DFT results

* InN(0001)-(2×2)-In_ad, clean surface, reaction GeH4(g) → GeH3* + H* (dissociative adsorption; GeH3 goes to the In rest atom and H to the In adatom) at an adatom and the nearest rest atom (bare In and bare In), in-plane supercell area 1.30 nm²: HSE06-D3(BJ)//r2SCAN+rVV10 (remark: r2SCAN+rVV10 missed its lab check on barriers; its electronic state is in doubt; the path was followed in a higher electronic state) reverse activation energy 1.65 eV
* near-interface oxygen vacancy in a-Hf0.5Zr0.5O2/a-SiO2, 1.9 Å into the amorphous Hf0.5Zr0.5O2 from interface 1, total charge +1, reaction: H in the O vacancy → the vacancy + H on a nearby anion: HSE06 (remark: one path at one site in one model; the products have a lower arrangement; not checked against measurements) reverse activation energy 0.45 eV, reaction energy 2.36 eV
* Si DB with three O nearest neighbours near the Si(001)/SiO2 interface (model #3), 3.6 Å into the amorphous SiO2 from interface 2, total charge 0, reaction: Si-H + NH3 → Si-NH2 + H2: HISS (remark: one path at one site in one model; an end point may not be fully relaxed; the products have a lower arrangement; not checked against measurements) reverse activation energy 1.82 eV
* model 3 of an O vacancy near the interface of SiO2 on polar 4H-SiC faces, 1.9 Å into the amorphous SiO2 from interface 1, the Si face, (0001), of 4H-SiC against SiO2, total charge 0, reaction: Si-Si + H2 → Si-H + H-Si: HISS (remark: one path at one site in one model; not checked against measurements) reverse activation energy 2.94 eV
* bare Ir(111), reaction Ru(EtCp)2 → C14H17Ru* + H* (dissociative adsorption), 1.02 nm² cell: RPBE//r2SCAN+rVV10 (remark: r2SCAN+rVV10 missed its lab check on barriers; a lower path may exist; other bonds change too; the product has a lower form) reverse activation energy 0.50 eV
* an As dangling bond (backed by two Ga and one In) near the interface of Al2O3 on In0.5Ga0.5As(110), 1.0 Å into the In0.5Ga0.5As from interface 1, the upper (110) face of In0.5Ga0.5As against Al2O3, total charge 0, reaction: As• + NH3 → As-NH2 + H: r2SCAN (remark: one path at one site in one model; the released atom ends up bonded, not free; an end point may not be fully relaxed; more than one step, with one saddle converged; not checked against measurements) reverse activation energy 0.85 eV
* GaAs(110), with one OH on each top Ga and one H on each top As, etch step *Ga + *OH + HCl(g) + H2O(g) → *Ga-Cl + H2O(g) + H2O(g) (HCl turning OH into H2O, with H2O as the proton's relay), 1.35 nm² cell: ωB97M-V//r2SCAN+rVV10 (remark: not checked against measurements; a higher saddle may lie on the way; a lower path may exist; the saddle covers only a later part of the step; the saddle covers only part of the step; the saddle may be that of another motion; the surface is metastable, as it has a lower form) reverse barrier height referenced to the adsorbed products 0.72 eV
* Si0.5Ge0.5(100)(2×1) with two F per dimer (one on each atom), etch step (*Si)GeF3 + *Ge-F → *Si + *Ge + GeF4(g) (GeF4 leaving, with a neighbour's F; once the site has reacted with 2 F2), at the Ge that starts bonded to F at 1.70, F at 1.76, F at 1.76, F at 2.27 and Si at 2.37 Å, whose 2.37 Å bond breaks, 1.22 nm² cell: HSE06-D3(BJ)//r2SCAN+rVV10 (remark: r2SCAN+rVV10 missed its lab check on barriers; a higher saddle may lie on the way; may include the relief of strain in an etched pit; one random arrangement of the alloy; the saddle covers only a later part of the step; the saddle covers only part of the step) reverse activation barrier with respect to the adsorbed final state 0.57 eV
* unpassivated Re(0001) surface, reaction WF6 → WF5* + F* (dissociative adsorption), in-plane supercell area 1.05 nm²: rev-vdW-DF2//r2SCAN+rVV10 (remark: r2SCAN+rVV10 missed its lab check on barriers; a barrierless path may exist; a higher saddle may lie on the way; the saddle covers only a later part of the step; the saddle covers only part of the step) reverse activation energy 0.43 eV
* near-interface Ge dangling bond with three Ge back-bonds at Al2O3/Ge(001), 0.7 Å into the Ge from interface 1, the upper (001) face of Ge against Al2O3, total charge 0, reaction: Ge-H + H′2 → Ge-H′ + HH′: RPBE (remark: one path at one site in one model; an end point may not be fully relaxed; more than one step, with one saddle converged; HSE06 and r2SCAN have different tops; not checked against measurements) reverse activation energy 0.81 eV
* oxygen vacancy (V_O) close to the interface of indium-terminated InP(001) with Al2O3, 0.1 Å into the amorphous Al2O3 from interface 1, the upper cation-terminated (001) face of InP against Al2O3, total charge +2, reaction: H in the O vacancy + H on a nearby anion → the vacancy + H2: HISS (remark: one path at one site in one model; not checked against measurements) reverse activation energy 0.89 eV
* (0001) face of beta-Si3N4 carrying 6.0 NH2 and 6.0 NH groups per square nanometer, etch step (*N)2(*NH)Ti(NH2) + HF(g) → (*N)2(*NH)TiF + NH3(g) (HF replacing NH2; Ti in place of the reacting Si atom), A_cell = 1.50 nm²: RPBE//r2SCAN+rVV10 (remark: r2SCAN+rVV10 missed its lab check on barriers; a higher saddle may lie on the way; the saddle covers only a later part of the step; the saddle covers only part of the step) reverse activation barrier with respect to the adsorbed final state 0.33 eV
* near-interface Si dangling bond with one Ge and two Si back-bonds at SiO2-covered Si0.5Ge0.5(001) strained to Si, 0.8 Å into the Si0.5Ge0.5 from interface 2, total charge 0, reaction: Si-H + HF → Si-F + H2: r2SCAN+rVV10 (remark: one path at one site in one model; not checked against measurements) reverse activation energy 1.73 eV
* α-cristobalite SiO2(101) with a single-silanol density of 4.9 nm⁻², reaction In-O-H* + SiMe3(NMe2) → In-O-SiMe3* + HNMe2 (next cycle's ligand exchange; following O-H* + InMe3 → O-InMe2* + CH4 and then O-InMe2* + H2O → O-InMe(OH)* + CH4 and then O-InMe(OH)* + H2O → O-In(OH)2* + CH4; the grafted In is bonded to one O and one OH of the surface), A_cell = 1.63 nm²: RPBE//r2SCAN+rVV10 (remark: r2SCAN+rVV10 missed its lab check on barriers; a higher saddle may lie on the way; a lower path may exist; the saddle covers only a later part of the step; the saddle covers only part of the step; the starting surface has a lower form) reverse activation barrier Ea,r with respect to the adsorbed products 1.77 eV
* H-terminated Si(111) (one H per surface Si atom), etch step (*Si)3Si• + IF5(g) → (*Si)3SiF + IF4(g) (the dangling bond taking F from IF5), A_cell = 1.15 nm²: HSE06-D3(BJ)//r2SCAN+rVV10 (remark: this method missed its lab check on barriers; a state is metallic, and so sensitive to the k-mesh; its electronic state is in doubt; semilocal DFT tends to lower or remove radicals' barriers) reverse activation barrier with respect to the adsorbed final state 2.00 eV, overall activation energy (maximum energy rise from any state to any later state, desorption included) 0.41 eV
* otherwise Cl-covered Ge(001)-2×1, reaction Si3H8(g) → Si2H5* + SiH3* (dissociative adsorption) at the two atoms of one dimer (bare Ge and bare Ge), 2.56 nm² cell: HSE06-D3(BJ)//r2SCAN+rVV10 (remark: r2SCAN+rVV10 missed its lab check on barriers; one fragment hasn't reached its own site; other bonds change too) reverse activation energy 0.14 eV
* clean AlN(10-10), reaction GaCl3(g) → GaCl2* + Cl* (dissociative adsorption; GaCl2 goes to the N atom and Cl to the Al atom) at two bonded surface atoms (bare Al and bare N), 1.23 nm² cell: RPBE//r2SCAN+rVV10 (remark: r2SCAN+rVV10 missed its lab check on barriers; a higher saddle may lie on the way; the saddle covers only a later part of the step; the saddle covers only part of the step; the saddle may be that of another motion) reverse activation energy 0.17 eV
* clean α-Al2O3(0001) surface, ligand transfer O* + COCl2 → O-COCl* + Cl*, which hands Cl to a top Al atom (originally bonded to 3 O), 1.37 nm² slab cell: ωB97M-V//r2SCAN+rVV10 (remark: not checked against measurements; includes a rearrangement of the surface; the barrier may be largely the molecule's release from another site) reverse activation energy 2.37 eV